{"compound": "ScCo4Si", "space_group": "P-6m2", "system": "-1.2% biaxial strain in the (0001) plane", "method": "GGA-PBEsol", "density of states within about 0.2 eV of the Fermi level [states/eV per atom]": 1.222, "spin polarisation near the Fermi level [%]": -55.64, "largest spin moment on one atom [μB]": 1.243}
{"compound": "rhombohedral ordered GdSe₀.₅S₀.₅", "space_group": "R3̄m", "method": "r²SCAN", "remark": "doubtful", "density of states within about 0.2 eV of the Fermi level [states/eV per atom]": 0.451}
{"compound": "rhombohedral Nb₅C₂Ge₂Sn", "space_group": "R3m", "method": "r²SCAN", "density of states within about 0.2 eV of the Fermi level [states/eV per atom]": 0.723}
{"compound": "tetragonal RuCuAl₄", "space_group": "I422", "method": "optB88-vdW", "density of states within about 0.2 eV of the Fermi level [states/eV per atom]": 0.517}